Simulation summary

K2WMo2O10 [P2_12_12_1, no. 19] / r²SCAN+U+rVV10 / density: 4.69 g/cm³ / energy above competing phases: 20 meV/atom
BaCaU2Pt4 [P2/c, no. 13] / DFT-r2SCAN / density: 12.07 g/cm³ / energy above competing phases: 22 meV/atom / cohesive energy: 5.59 eV/atom / states at Fermi level: 0.87 per eV per atom
pseudowollastonite-type BaGeO3 / DFT-r2SCAN / density: 4.68 g/cm³ / energy above competing phases: -32 meV/atom / cohesive energy: 5.39 eV/atom; vs observed: BaGeO3 (hexagonal): density = 4.73 g/cm³
Zr2GeSiSbTe [P-4m2, no. 115] / DFT-r2SCAN / density: 6.71 g/cm³ / energy above competing phases: 11 meV/atom / cohesive energy: 4.89 eV/atom / states at Fermi level: 0.22 per eV per atom
GeMo2Te4Cl2 [P-3m1, no. 164] / rev-vdW-DF2 / density: 6.08 g/cm³ / energy above competing phases: 44 meV/atom
CsBa2ReO6 [P2_1/c, no. 14] / DFT-r2SCAN / density: 6.55 g/cm³ / energy above competing phases: 19 meV/atom / cohesive energy: 5.36 eV/atom
Mg5CdO6 [C2/m, no. 12] / DFT-r2SCAN / density: 4.56 g/cm³ / energy above competing phases: 55 meV/atom / cohesive energy: 4.85 eV/atom
Sc4Rh3Sn [P4/mmm, no. 123] / DFT-r2SCAN / density: 6.94 g/cm³ / energy above competing phases: 47 meV/atom / cohesive energy: 5.40 eV/atom / states at Fermi level: 0.32 per eV per atom
Sc5Ir3 [P6_3/mcm, no. 193] / DFT-r2SCAN / density: 8.72 g/cm³ / energy above competing phases: 42 meV/atom / cohesive energy: 6.07 eV/atom / states at Fermi level: 0.66 per eV per atom
Cu2SiO3 [Amm2, no. 38] / DFT-r2SCAN / density: 3.06 g/cm³ / energy above competing phases: 149 meV/atom / cohesive energy: 5.12 eV/atom
HgIn15O24 [P1, no. 1] / DFT-r2SCAN / density: 7.25 g/cm³ / energy above competing phases: 26 meV/atom / cohesive energy: 4.35 eV/atom
NaAl3As2Te2 [P-4m2, no. 115] / r²SCAN+rVV10 / density: 3.80 g/cm³ / energy above competing phases: 49 meV/atom / cohesive energy: 3.60 eV/atom